Pb2OF2 (space group C2/m, monoclinic) was studied in DFT (LDA), where its electron effective mass equals 0.71 m_e.
AgAu3O2 (space group R-3m) was studied in DFT-PBEsol, where its electron effective mass equals 0.76 m_e.